Simulation summary

With PBE+D3(BJ), we obtain for AuGaSe2 [P-6m2] a volume of 27 Å³/atom.